DFT results

| Formula | System | Theory | Remark | −E_form per atom of the adsorbed cluster, relative to isolated adatoms (positive = stable) [eV] | Single-atom removal energy, referenced to an isolated adatom on the surface [eV] | ΔE per atom relative to bulk metal [eV] | Eb/n relative to isolated gas-phase atoms (positive = bound) [eV] | Splitting energy into 4-atom + 2-atom adsorbed clusters [eV] | Splitting energy into 3-atom + 3-atom adsorbed clusters [eV] |
|---|---|---|---|---|---|---|---|---|---|
| adsorbed molybdenum cluster of 6 atoms on the clean W-terminated WC(0001) surface | most stable cluster geometry obtained, surface reaction not included | r2SCAN+rVV10 | this method missed its lab check; a larger cell may hold a lower, longer shape | 0.49 | 0.75 | 0.92 | 5.06 | 0.84 | 1.32 |